DFT results

formula & method & GB segregation free energy [eV] & segregation energy at the most favourable site [eV] & lattice volume expansion per solute atom [Å3] \\
\hline
gallium in copper at 550 K & r²SCAN & -0.226 & -0.296 & 2.931 \\
I solute in hcp Co at 700 K & r²SCAN & -0.440 & -0.527 & 11.020 \\
tin in silver at 500 K & r²SCAN & -0.156 & -0.277 & 5.849 \\
arsenic in aluminum at 400 K & r²SCAN & -0.514 & -0.600 & 3.056 \\
C in Al at 850 K & r²SCAN & -0.461 & -0.771 & 6.555 \\
niobium in tantalum at 900 K & r²SCAN & -0.180 & -0.113 & -0.047 \\
P in Pd at 400 K & r²SCAN & -1.482 & -1.800 & 19.827 \\
Pt in Ti at 750 K & r²SCAN & -0.352 & -0.538 & -4.890 \\
titanium in ruthenium at 650 K & r²SCAN & -0.293 & -0.357 & 1.793 \\
lead in cobalt at 500 K & r²SCAN & -1.178 & -1.489 & 11.805 \\
Nb in Au at 500 K & r²SCAN & -0.151 & -0.208 & 0.650 \\
thallium in titanium at 600 K & r²SCAN & -0.370 & -0.432 & 4.561 \\
sodium in ruthenium at 800 K & r²SCAN & -0.980 & -1.209 & 3.106 \\
tin in tantalum at 400 K & r²SCAN & -0.425 & -0.358 & 2.834 \\
C in Co at 750 K & r²SCAN & -0.913 & -1.055 & 4.664 \\
niobium in cobalt at 650 K & r²SCAN & -0.657 & -1.215 & 6.907 \\
osmium in palladium at 500 K & r²SCAN & -0.331 & -0.624 & -1.881 \\
Ta solute in hcp Co at 800 K & r²SCAN & -0.274 & -0.397 & 6.923 \\
lithium in gold at 500 K & r²SCAN & -0.093 & -0.097 & -3.859 \\
rhenium in tantalum at 700 K & r²SCAN & -0.111 & -0.033 & -4.398 \\
ruthenium in gold at 750 K & r²SCAN & -0.132 & 0.009 & -2.459 \\
hydrogen in iridium at 550 K & r²SCAN & -0.563 & -0.922 & 2.617 \\
fluorine in tantalum at 750 K & r²SCAN & -1.276 & -1.185 & 9.694 \\
P in Cu at 500 K & r²SCAN & -0.889 & -1.055 & 1.298 \\
O in W at 700 K & r²SCAN & -3.082 & -3.728 & 9.432 \\
oxygen in copper at 600 K & r²SCAN & -0.838 & -1.205 & 11.531 \\
cobalt in rhodium at 500 K & r²SCAN & -0.220 & -0.315 & -1.921 \\
technetium in molybdenum at 400 K & r²SCAN & -0.497 & -0.749 & -1.319 \\